1. Ca2Pd3Cu [R-3m]: r2SCAN+rVV10 calculated energy band gap 0.0 eV
2. Na3GdI3Br3 [R3]: r2SCAN+rVV10 calculated energy band gap 2.6 eV
3. Sr3Ta2O7 [I4/mmm]: HSE06 hybrid DFT calculated energy band gap 0.0 eV
4. PdGeSb [P2_13]: r2SCAN+rVV10 calculated energy band gap 0.0 eV